First-principles data

Formula	Space group	Case	Theory	Remark	Result
interstitial O near the interface of Hf0.5Zr0.5O2/SiO2 on Si(001)	-	0.3 Å into the amorphous Hf0.5Zr0.5O2 from interface 2, the first interface of SiO2 with Hf0.5Zr0.5O2, bonded to 1 Hf + 1 O + 1 Zr at charge 0, bonded to 1 Si + 1 Zr at charge -2, Fermi level at the VBM of Si, against O2 molecules	r²SCAN	one site in one model; not checked against measurements	formation energy of the defect with charge q = 0 1.09 eV
amorphous Ga-Zn-O with Ga:Zn = 2:1	-	O atom (neighbours Ga at 1.84 Å (which has 4 O), Ga at 1.90 Å (4 O), Ga at 1.90 Å (5 O)), pristine, quenched model 7	r²SCAN ΔSCF	not checked against measurements; a learned potential made the glass	O 1s core-level shift (CLS) from the mean O binding energy in the pristine film 0.35 eV
ZrHfO$_{4}$	Pc	aluminum–hydrogen defect pair ($\mathrm{Al_{Zr}}$–$\mathrm{H_{i}}$), polar orthorhombic phase, Hf and Zr in alternate (001) planes, charge -1, spin 1/2, about C1 symmetry, nucleus: O with 1 H at 0.98 Å, 1 Al at 1.94 Å, 1 Zr at 2.39 Å and 1 Hf at 2.40 Å, 2.39 Å from the atom with the most spin	PBEsol on HSE06 geometries	this charge is never the stable one	¹⁷O A$_{iso}$ -22.6 MHz; anisotropic part b of the ¹⁷O hyperfine interaction (A∥ = a$_{iso}$ + 2b) -0.63 MHz; ¹⁷O quadrupolar coupling constant C$_{Q}$ -4.51 MHz; ∫(ρ↑ − ρ↓) dV over the atom's Voronoi cell 0.038 electrons
SiF$_{3}$CH$_{3}$ on the Ni/Si-terminated NiSi(010) surface (b < a < c setting)	-	-	optB88-vdW//rev-vdW-DF2	the same calculation in rev-vdW-DF2 missed its lab check	E$_{ad}$ (negative = bound) -0.36 eV; formation energy with CH$_{4}$(g), SiH$_{4}$(g), HF(g) and H$_{2}$(g) as reference species -4.38 eV
threefold-coordinated Si with two O and one Si neighbours and an unpaired dangling bond, near the SiO$_{2}$/Si(001) interface (model 2)	-	0.9 Å into the amorphous SiO2 from interface 1, total charge 0, reaction: Si-F → bare Si + F in a nearby bond	HSE	one path at one site in one model; a route with other bond changes is lower; the end is hardly a minimum; not checked against measurements	reverse barrier 0.00 eV
gas-phase reaction NbH$_{3}$Cl$_{2}$ + H$_{2}$ → NbH$_{4}$Cl + HCl	-	-	CCSD(T)//ωB97X-D3(BJ)	the same calculation in ωB97M-V missed its lab check on transition metals' reaction enthalpies	heat of reaction ΔH at 298 K 205.3 kJ mol⁻¹
amorphous In-Ga-O with In:Ga = 2:1	-	In atom (bonded to 5 O; 3.94 Å from the defect) at an O vacancy (charge +2; the missing O was bonded to 3 In; nearest metals In at 2.3 Å, In at 2.6 Å, Ga at 2.9 Å, In at 3.3 Å and Ga at 3.4 Å)	HSE06 on r²SCAN geometries	such values missed their lab check, which had only other elements; a learned potential made the glass	¹¹⁵In nuclear quadrupole coupling constant (C_Q) 117 MHz
HfN	Fm$\bar{3}$m	diffusion of interstitial beryllium	PBEsol on r²SCAN geometries	not checked against measurements	migration energy for three-dimensional diffusion 1.42 eV; highest saddle-point energy along the Be diffusion path relative to bulk Be 6.59 eV; energy of the true interstitial relative to the lowest-energy configuration, in which it occupies a host site 0.00 eV; interstitial migration energy E$_{m}$ along a path that never takes a substitutional site 1.42 eV